First-principles data

According to r²SCAN, BaZnGe in P6₃/mmc has a lowest plasma frequency of any direction of 1.06 eV, a highest plasma frequency of any direction of 2.12 eV, a plasma frequency along a of 2.12 eV, a plasma frequency along b of 2.12 eV, a plasma frequency along c of 1.06 eV and a root-mean-square Fermi velocity of 4.67 10⁵ m/s.
At the r²SCAN level, TaMn in Pm-3m shows a lowest plasma frequency of any direction of 4.57 eV, a highest plasma frequency of any direction of 4.57 eV, a plasma frequency along a of 4.57 eV, a plasma frequency along b of 4.57 eV, a plasma frequency along c of 4.57 eV and a root-mean-square Fermi velocity of 7.28 10⁵ m/s.
At the r²SCAN level, TmCu₃Ni₄O₁₂ in Im-3 shows a lowest plasma frequency of any direction of 2.47 eV, a highest plasma frequency of any direction of 2.47 eV, a plasma frequency along a of 2.47 eV, a plasma frequency along b of 2.47 eV, a plasma frequency along c of 2.47 eV and a root-mean-square Fermi velocity of 3.45 10⁵ m/s.